Computed values

Crystal  Space group  Case  Theory  Wavenumber of the lowest-lying optical phonon at the Brillouin zone centre (negative if imaginary) [cm^-1]  Mean clamped-ion dielectric constant  Static refractive index n(0) averaged over directions  Extraordinary minus ordinary refractive index
AgSnGaF6  P312, No. 149  at p = 5 GPa  r2SCAN meta-GGA  -94.95  3.062  1.750  -0.018